Calculations on the (10-10) hexagonal NaGeSb surface (P63mc, #186) (7.0 Å thin film) with HSE06 yield an EA of 3.23 eV.